{"compound": "α-cristobalite SiO2(101) with 4.9 single silanols per nm²", "system": "band of the bend of OH bonded to Hf and Si (mixed with the Si-O stretch of OH bonded to Si; bend of OH bonded to Si; 2 modes per cell) at the reacting site before the step Hf-O-H* + SiH3(NiPr2) → Hf-O-SiH3* + HNiPr2 (earlier: HfCl4 binds at O-H and loses Cl as HCl, then H2O replaces the grafted group's Cl with OH, releasing HCl (three times)), 1.6 nm² cell", "method": "r²SCAN+rVV10", "remark": "such values missed their lab check in r2SCAN+rVV10", "intensity-weighted band center in the harmonic approximation [cm^-1]": 1005}
{"compound": "corundum (Al₂O₃)", "system": "defect pair of O-site C and Al-site Si, charge 0, spin 1/2, about C1 symmetry, nucleus: Si with 5 O at 1.79 to 1.99 Å and 1 C at 1.80 Å, part of the defect, 1.8 Å from the atom with the most spin", "method": "HSE06", "remark": "the isotropic part lacks core polarization", "²⁹Si A-tensor principal component of least magnitude [MHz]": 40.6, "²⁹Si A-tensor principal component of second-largest magnitude [MHz]": 46.0, "silicon-29 hyperfine interaction along the principal axis of strongest coupling [MHz]": 46.7}
{"compound": "galena (PbS)", "space_group": "Fm-3m", "system": "Br on S's site, with the pure elements as reservoirs", "method": "HSE06", "remark": "not checked against measurements", "defect formation energy E^f for a mid-gap Fermi level [eV]": -0.28, "lowest-formation-energy charge state at midgap [e]": 1, "formation energy E_f of the defect with charge +1 for a Fermi level at the top of the valence band [eV]": -0.68}
{"compound": "free-standing (111) slab of polar orthorhombic (Pca21) Hf₀.₅Zr₀.₅O₂ with 6 cation layers", "system": "polar axis c, Hf and Zr in alternate planes, with 1 × (OH⁻ added on the positive face and H⁺ added on the negative face), doped with 1 La for Hf and 1 interstitial H per 45 Å² cell, dopants in the outermost cation layer at the polarization's positive face", "method": "r²SCAN+rVV10", "remark": "not checked against measurements", "layer-resolved mean bond-vector change on doping, cation layer 1 from the positive polar surface [Å]": 0.36, "layer-resolved mean bond-vector change on doping, cation layer 2 from the positive polar surface [Å]": 0.08, "layer-resolved mean bond-vector change on doping, cation layer 3 from the positive polar surface [Å]": 0.02, "layer-resolved mean bond-vector change on doping, cation layer 4 from the positive polar surface [Å]": 0.01, "layer-resolved mean bond-vector change on doping, cation layer 5 from the positive polar surface [Å]": 0.00, "layer-resolved mean bond-vector change on doping, cation layer 6 from the positive polar surface [Å]": 0.00}
{"compound": "SiH₂I adsorbed on Si-terminated IrSi(011) (axes b < a < c) carrying 8.3 preadsorbed I per nm²", "system": "supercell area of 1.57 nm²", "method": "rev-vdW-DF2", "remark": "the layer rearranges into a higher form than its reference, and a lower one may exist; an adsorbed state may be short-lived", "net Bader charge of the adsorbate [e]": 0.49, "Δφ on adsorption [eV]": -0.16, "highest adsorbate normal-mode frequency (harmonic approximation) [cm^-1]": 2226}
{"compound": "nitrided SiO2 on the polar faces of 4H-SiC", "system": "Si atom (bonded to 4 C at 1.79 to 1.96 Å; 1.8 Å from the defect's centre; 1.4 Å into the 4H-SiC from the interface at the C face (000-1) of 4H-SiC) at a C dangling bond (backed by three Si) (charge -1; 0.9 Å into the 4H-SiC from the interface at the C face (000-1) of 4H-SiC) in a stack", "method": "HSE06 ΔSCF", "remark": "atoms' shifts narrowly missed their lab check; one small model of the interface; the frozen core made Si's shifts 12% too large in test molecules", "Si 2p binding energy shift with respect to the same atom without the defect [eV]": -0.95}
{"compound": "the aqueous cleavage of the Si-N bond of Si(OSiH3)2(NH2)-NHSiH3 (a cluster model of silicon oxynitride) by HF2⁻ with NH4⁺", "system": "3 further explicit waters, etchant at 1 mol/L, its parts already together, associative path", "method": "ωB97M-V/SMD//B3LYP-D4", "remark": "this method missed its lab check", "Gibbs free energy of the third intermediate (adduct) relative to the separated reactants at 25 °C [kJ mol⁻¹]": -34.2, "ΔG‡ of TS4 (Si–N bond scission) measured from the separated reactants at 25 °C [kJ mol⁻¹]": -10.9, "Gibbs energy ΔG of the post-reactive complex relative to the reactants at infinite separation (25 °C) [kJ mol⁻¹]": -46.6}
{"compound": "Ga/F co-substituted polar orthorhombic Hf₀.₅Zr₀.₅O₂, Ga at 3.12% of the cation sublattice and F at 1.56% of the anion sublattice", "system": "σ = 0, Zr₁₆Hf₁₅GaO₆₃F SQS (one configuration), monodomain, direction 1 = longest axis, direction 3 = +P defined from the fluorite structure", "method": "LDA", "remark": "not checked against measurements", "stiffness tensor element c11 [GPa]": 396, "stiffness tensor element c22 [GPa]": 397, "stiffness tensor element c33 [GPa]": 388, "stiffness tensor element c23 [GPa]": 135, "stiffness tensor element c13 [GPa]": 125, "stiffness tensor element c12 [GPa]": 158}
{"compound": "(0001) surface of β-Si₃N₄ terminated by NH₂ (6.0 nm⁻²) and NH (6.0 nm⁻²)", "system": "etch step (*N)SnF3 + HCl(g) → *NH + SnClF3(g) (HCl breaking the last Sn-N back bond; once the site has reacted with 2 HF; Sn in place of the reacting Si atom; the site also has a dative bond to *NH; the site also has a dative bond to *NH2), cell area 1.50 nm²", "method": "transition-state theory on rev-vdW-DF2//r²SCAN+rVV10", "remark": "r2SCAN+rVV10 missed its lab check on barriers; a higher saddle may lie on the way; a proton is already shared or passed in the adsorbed state; the products lie above the transition state; the saddle covers only a later part of the step", "log10 of the forward rate constant (s⁻¹) at 25 °C, starting from the adsorbed reactant": -7.0, "log10 of the forward rate constant (s⁻¹) at 250 °C, starting from the adsorbed reactant": 1.5, "log10 of the forward rate constant (s⁻¹) at 600 °C, starting from the adsorbed reactant": 6.1}
{"compound": "HfC", "space_group": "Fm-3m", "system": "Fe migration by the vacancy mechanism, on Hf's site, paired with a vacancy of Hf", "method": "r2SCAN", "QTAIM (Bader) net atomic charge of Fe at the saddle point [e]": 0.75, "m_Fe at the TS [μB]": 2.34, "saddle-point relaxation volume [Å3]": 1.8, "minimum Fe-C distance at the transition state [Å]": 1.87}
{"compound": "GaN(0001) at θ(Cl) = 0.75 ML with respect to top-layer Ga", "system": "etch step *GaCl + HF(g) → *GaCl-F + H (on 1 N) (HF splitting its H-F bond), Ga site with initial d(Ga–N) = 1.94, 1.95, 1.97 Å and d(Ga–Cl) = 2.17 Å, 1.05 nm² supercell", "method": "r²SCAN+rVV10", "remark": "not checked against measurements; a barrierless path may exist; a higher saddle may lie on the way; the polar slab has an unscreened field; the saddle covers only a later part of the step", "intrinsic activation energy (relative to the adsorbed reactant) [eV]": 1.47, "energy of the transition state relative to the isolated reactants [eV]": 0.94, "effective barrier, defined as the largest rise from any state to a later state [eV]": 1.47}
{"compound": "second transition state in the aqueous cleavage of the Ge-F bond of Ge(OH)3-F by HF2⁻", "system": "3 further explicit waters, etchant at 1 mol/L, associative path; at this point: Ge-F breaks and H transfer", "method": "ωB97M-V/SMD//B3LYP-D4", "WBI of the Ge–F bond to the leaving group": 0.13, "IAO partial charge of the central Ge [e]": 1.80, "q_IAO(leaving F) [e]": -0.60}